Computed values

Compound  Case  Method  Remark  Gallium-71 quadrupolar coupling C_Q [MHz]  ηQ
amorphous form of InGaZnO4  Ga atom (neighbours O at 1.79, 1.83, 1.83 and 1.89 Å; nearest metal Ga at 3.08 Å; 3.79 Å from the defect) at interstitial H (charge +1; as a hydroxyl; nearest metals Ga at 2.4 Å, Zn at 2.5 Å, In at 2.7 Å, Ga at 2.8 Å and In at 3.1 Å)  HSE06 on r²SCAN geometries  such values missed their lab check; a learned potential made the glass; the sign means little, as η is near 1  -21.6  0.92